r²SCAN gives MnP-type molybdenum monoarsenide a formation enthalpy of -0.27 eV/atom.
r2SCAN+rVV10 gives ordered PtGe0.5Si0.5Te in Cm, No. 8 a formation enthalpy of -0.50 eV/atom.